Co6 H5 O12 (P-1, no. 2)
functional: r²SCAN+U
maximum atomic magnetic moment μ_max: 0.27 μB
μ0M: 0.00 T
energy of the lowest non-ferromagnetic order relative to the ferromagnetic state: -15 meV per magnetic atom